First-principles data

According to LAK on r2SCAN geometries, a Zn atom (neighbours O at 1.91, 1.96, 1.96 and 2.19 Å; nearest metal Ga at 2.69 Å; 2.92 Å from the defect) at an O vacancy (charge +1; the missing O was bonded to 1 In, 1 Ga and 2 Zn; nearest metals Zn at 2.1 Å, Ga at 2.2 Å, In at 2.4 Å, Zn at 2.9 Å and Zn at 2.9 Å) in low-density a-InGaZnO4 (ρ = 4.75 g/cm³) (remark: not checked against measurements; a learned potential made the glass; the isotropic part lacks core polarization; this form is never the stable one in HSE06) has an isotropic part of the ⁶⁷Zn hyperfine interaction of 17.5 MHz, a smallest-magnitude principal component of the zinc-67 hyperfine interaction of 16.1 MHz, an intermediate-magnitude ⁶⁷Zn A-tensor principal component of 16.9 MHz and a principal value of A(⁶⁷Zn) with the largest magnitude of 19.4 MHz.
At the LAK on r2SCAN geometries level, a Zn atom (neighbours O at 1.92, 1.95 and 2.01 Å; nearest metal Ga at 2.85 Å; 1.58 Å from the defect) at an O vacancy (charge +1; the missing O was bonded to 2 Ga and 1 Zn; nearest metals Zn at 1.6 Å, Ga at 1.7 Å, Ga at 3.1 Å, Ga at 3.3 Å and Ga at 3.3 Å) in amorphous Ga-Zn oxide (Ga:Zn = 2:1) (remark: not checked against measurements; a learned potential made the glass; the isotropic part lacks core polarization; this form is never the stable one in HSE06) shows an isotropic part of the ⁶⁷Zn hyperfine interaction of 297 MHz, a smallest-magnitude principal component of the zinc-67 hyperfine interaction of 285 MHz, an intermediate-magnitude ⁶⁷Zn A-tensor principal component of 286 MHz and a principal value of A(⁶⁷Zn) with the largest magnitude of 320 MHz.
According to LAK on r2SCAN geometries, a Zn atom (neighbours O at 1.90, 1.95, 2.02 and 2.08 Å; nearest metal Zn at 2.99 Å; 4.97 Å from the defect) at an O vacancy (charge +1; the missing O was bonded to 2 Ga and 2 Zn; nearest metals Ga at 1.7 Å, Zn at 2.4 Å, Zn at 2.7 Å, Ga at 2.9 Å and Zn at 3.3 Å) in amorphous Ga-Zn-O with Ga:Zn = 1:2 (remark: not checked against measurements; a learned potential made the glass; it may ionize in a larger cell; the isotropic part lacks core polarization; this form is never the stable one in HSE06) has an isotropic part of the ⁶⁷Zn hyperfine interaction of 3.9 MHz, a smallest-magnitude principal component of the zinc-67 hyperfine interaction of 3.6 MHz, an intermediate-magnitude ⁶⁷Zn A-tensor principal component of 3.8 MHz and a principal value of A(⁶⁷Zn) with the largest magnitude of 4.3 MHz.
According to r2SCAN, a Zn atom (neighbours O at 1.95, 1.99, 2.06 and 2.12 Å; nearest metal Zn at 2.86 Å; 2.29 Å from the defect) at interstitial H (charge 0; as H on metal; nearest metals Zn at 1.7 Å, Zn at 2.3 Å, In at 2.7 Å, Ga at 2.7 Å and Zn at 3.0 Å) in amorphous In-Ga-Zn oxide (In:Ga:Zn = 1:1:2) (remark: a learned potential made the glass; the isotropic part lacks core polarization; this form is never the stable one in HSE06) has an isotropic part of the ⁶⁷Zn hyperfine interaction of -18.2 MHz, a smallest-magnitude principal component of the zinc-67 hyperfine interaction of -16.9 MHz, an intermediate-magnitude ⁶⁷Zn A-tensor principal component of -18.6 MHz and a principal value of A(⁶⁷Zn) with the largest magnitude of -19.0 MHz.
At the LAK on r2SCAN geometries level, a Zn atom (neighbours O at 1.78, 1.81 and 2.46 Å; nearest metal Zn at 2.83 Å; 2.32 Å from the defect) at an O vacancy (charge +1; the missing O was bonded to 1 Ga and 2 Zn; nearest metals Ga at 1.7 Å, Zn at 1.9 Å, Zn at 2.3 Å, Zn at 3.3 Å and Zn at 3.6 Å) in amorphous Ga-Zn oxide (Ga:Zn = 1:5) (remark: not checked against measurements; a learned potential made the glass; the structure isn't a minimum in HSE06; the isotropic part lacks core polarization; this form is never the stable one in HSE06) shows an isotropic part of the ⁶⁷Zn hyperfine interaction of -21.5 MHz, a smallest-magnitude principal component of the zinc-67 hyperfine interaction of -19.5 MHz, an intermediate-magnitude ⁶⁷Zn A-tensor principal component of -20.3 MHz and a principal value of A(⁶⁷Zn) with the largest magnitude of -24.6 MHz.
At the r2SCAN level, a Zn atom (neighbours O at 1.93, 1.93 and 2.08 Å; nearest metal Ga at 2.81 Å; 2.14 Å from the defect) at an O vacancy holding one H (charge 0; as H on metal; the missing O was bonded to 2 Ga and 1 Zn; nearest metals Ga at 1.6 Å, Zn at 2.1 Å, Ga at 2.3 Å, Ga at 3.1 Å and Zn at 3.1 Å) in amorphous InGaZnO_x (In/Ga/Zn molar ratio 1/2/1) (remark: not checked against measurements; a learned potential made the glass; the isotropic part lacks core polarization; this form is never the stable one in HSE06) shows an isotropic part of the ⁶⁷Zn hyperfine interaction of 225 MHz, a smallest-magnitude principal component of the zinc-67 hyperfine interaction of 213 MHz, an intermediate-magnitude ⁶⁷Zn A-tensor principal component of 217 MHz and a principal value of A(⁶⁷Zn) with the largest magnitude of 244 MHz.
According to r2SCAN, a Zn atom (neighbours O at 1.90, 1.92, 1.93 and 1.94 Å; nearest metal Zn at 2.89 Å; 4.36 Å from the defect) at an O vacancy holding two H (charge +1; as two H on metals; the missing O was bonded to 4 Zn; nearest metals Zn at 1.8 Å, Zn at 2.1 Å, Zn at 2.5 Å, Zn at 2.8 Å and Ga at 3.4 Å) in amorphous InGaZnO_x (In/Ga/Zn molar ratio 1/3/6) (remark: a learned potential made the glass; the structure isn't a minimum in HSE06; the isotropic part lacks core polarization; this form is never the stable one in HSE06) has an isotropic part of the ⁶⁷Zn hyperfine interaction of -49.2 MHz, a smallest-magnitude principal component of the zinc-67 hyperfine interaction of -36.6 MHz, an intermediate-magnitude ⁶⁷Zn A-tensor principal component of -43.0 MHz and a principal value of A(⁶⁷Zn) with the largest magnitude of -68.0 MHz.
According to r2SCAN, a Zn atom (neighbours O at 1.95, 1.97, 2.02 and 2.03 Å; H at 1.68 Å; nearest metal Zn at 2.84 Å; 1.68 Å from the defect) at interstitial H (charge 0; as H on metal; nearest metals Zn at 1.7 Å, In at 2.4 Å, Zn at 2.8 Å, In at 2.9 Å and Zn at 3.1 Å) in amorphous In-Zn-O with In:Zn = 1:2 (remark: a learned potential made the glass; the structure isn't a minimum in HSE06; the isotropic part lacks core polarization; this form is never the stable one in HSE06) has an isotropic part of the ⁶⁷Zn hyperfine interaction of -67.2 MHz, a smallest-magnitude principal component of the zinc-67 hyperfine interaction of -43.5 MHz, an intermediate-magnitude ⁶⁷Zn A-tensor principal component of -69.3 MHz and a principal value of A(⁶⁷Zn) with the largest magnitude of -88.7 MHz.
According to r2SCAN, a Zn atom (neighbours O at 1.92, 1.94, 2.01 and 2.04 Å; H at 1.75 Å; nearest metal Ga at 2.91 Å; 1.75 Å from the defect) at interstitial H (charge 0; as H on metal; nearest metals Zn at 1.7 Å, Zn at 1.8 Å, In at 2.9 Å, In at 3.3 Å and In at 3.5 Å) in amorphous InGaZnO_x (In/Ga/Zn molar ratio 2/1/2) (remark: a learned potential made the glass; the structure isn't a minimum in HSE06; the isotropic part lacks core polarization; this form is never the stable one in HSE06) has an isotropic part of the ⁶⁷Zn hyperfine interaction of -55.1 MHz, a smallest-magnitude principal component of the zinc-67 hyperfine interaction of -37.5 MHz, an intermediate-magnitude ⁶⁷Zn A-tensor principal component of -52.1 MHz and a principal value of A(⁶⁷Zn) with the largest magnitude of -75.8 MHz.
According to r2SCAN, a Zn atom (neighbours O at 1.89, 1.99 and 2.06 Å; nearest metal Zn at 2.82 Å; 2.08 Å from the defect) with the most spin in its sphere at an O vacancy (charge +1; the missing O was bonded to 1 In, 1 Ga and 2 Zn; nearest metals Zn at 2.1 Å, Zn at 2.1 Å, In at 2.5 Å, Ga at 2.9 Å and Ga at 3.2 Å) in amorphous In-Ga-Zn oxide (In:Ga:Zn = 3:1:2) (remark: not checked against measurements; a learned potential made the glass; it may ionize in a larger cell; the isotropic part lacks core polarization; this form is never the stable one in HSE06) has an isotropic part of the ⁶⁷Zn hyperfine interaction of 285 MHz, a smallest-magnitude principal component of the zinc-67 hyperfine interaction of 277 MHz, an intermediate-magnitude ⁶⁷Zn A-tensor principal component of 279 MHz and a principal value of A(⁶⁷Zn) with the largest magnitude of 300 MHz.
At the r2SCAN level, a Zn atom (neighbours O at 1.86 and 1.89 Å; nearest metal Ga at 2.79 Å; 1.39 Å from the defect) at an O vacancy holding one H (charge 0; as H on metal; the missing O was bonded to 2 Ga and 1 Zn; nearest metals Zn at 1.4 Å, Ga at 1.9 Å, Ga at 2.3 Å, Zn at 3.1 Å and Zn at 3.7 Å) in amorphous InGaZnO_x (In/Ga/Zn molar ratio 1/3/2) (remark: not checked against measurements; a learned potential made the glass; the isotropic part lacks core polarization; this form is never the stable one in HSE06) shows an isotropic part of the ⁶⁷Zn hyperfine interaction of 178 MHz, a smallest-magnitude principal component of the zinc-67 hyperfine interaction of 164 MHz, an intermediate-magnitude ⁶⁷Zn A-tensor principal component of 172 MHz and a principal value of A(⁶⁷Zn) with the largest magnitude of 197 MHz.
At the LAK on r2SCAN geometries level, a Zn atom (neighbours O at 1.94, 1.96, 1.96 and 2.03 Å; nearest metal Zn at 2.64 Å; 3.41 Å from the defect) at an O vacancy (charge +1; the missing O was bonded to 1 Ga and 2 Zn; nearest metals Ga at 1.7 Å, Zn at 1.9 Å, Zn at 2.8 Å, Ga at 3.3 Å and Zn at 3.4 Å) in amorphous InGaZnO_x (In/Ga/Zn molar ratio 1/1/4) (remark: not checked against measurements; a learned potential made the glass; the isotropic part lacks core polarization; this form is never the stable one in HSE06) shows an isotropic part of the ⁶⁷Zn hyperfine interaction of -9.4 MHz, a smallest-magnitude principal component of the zinc-67 hyperfine interaction of -9.3 MHz, an intermediate-magnitude ⁶⁷Zn A-tensor principal component of -9.4 MHz and a principal value of A(⁶⁷Zn) with the largest magnitude of -9.6 MHz.
At the HSE06 on r2SCAN geometries level, a Zn atom (neighbours O at 1.85, 1.95 and 1.96 Å; nearest metal Ga at 3.01 Å; 2.14 Å from the defect) at an O vacancy (charge +1; the missing O was bonded to 1 Ga and 2 Zn; nearest metals Ga at 1.7 Å, Zn at 2.0 Å, Zn at 2.1 Å, Zn at 2.9 Å and Zn at 3.8 Å) in amorphous Ga-Zn-O with Ga:Zn = 1:1 (remark: not checked against measurements; a learned potential made the glass; the isotropic part lacks core polarization; this form is never the stable one in HSE06) shows an isotropic part of the ⁶⁷Zn hyperfine interaction of 2.2 MHz, a smallest-magnitude principal component of the zinc-67 hyperfine interaction of -0.2 MHz, an intermediate-magnitude ⁶⁷Zn A-tensor principal component of -2.5 MHz and a principal value of A(⁶⁷Zn) with the largest magnitude of 9.2 MHz.
At the r2SCAN level, a Zn atom (neighbours O at 2.00, 2.01, 2.01 and 2.08 Å; H at 2.13 Å; nearest metal Zn at 2.91 Å; 2.13 Å from the defect) at interstitial H (charge 0; as H on metal; nearest metals Zn at 1.7 Å, Zn at 2.1 Å, Zn at 2.5 Å, Zn at 2.8 Å and Zn at 3.1 Å) in amorphous In-Zn-O with In:Zn = 1:3 (remark: a learned potential made the glass; the structure isn't a minimum in HSE06; the isotropic part lacks core polarization; this form is never the stable one in HSE06) shows an isotropic part of the ⁶⁷Zn hyperfine interaction of -17.7 MHz, a smallest-magnitude principal component of the zinc-67 hyperfine interaction of -12.7 MHz, an intermediate-magnitude ⁶⁷Zn A-tensor principal component of -18.7 MHz and a principal value of A(⁶⁷Zn) with the largest magnitude of -21.6 MHz.